{"compound": "K3CuMo2O8", "space_group": "C2/c", "system": "compare: mixture", "method": "RPBE against the same mixture", "energy in RPBE above the mixture of its competing phases [meV per atom]": -11}
{"compound": "In3SrGe", "space_group": "I4mm", "system": "compare: mixture", "method": "RPBE against the same mixture", "energy in RPBE above the mixture of its competing phases [meV per atom]": 51}
{"compound": "AlZn4Sr", "space_group": "Cmmm", "system": "compare: mixture", "method": "RPBE against the same mixture", "energy in RPBE above the mixture of its competing phases [meV per atom]": 17}
{"compound": "Ni16Mg6P7", "space_group": "Fm-3m", "system": "compare: mixture", "method": "RPBE against the same mixture", "energy in RPBE above the mixture of its competing phases [meV per atom]": 32}
{"compound": "Ni3Hf3Sb4", "space_group": "I-43d", "system": "compare: mixture", "method": "RPBE against the same mixture", "energy in RPBE above the mixture of its competing phases [meV per atom]": 27}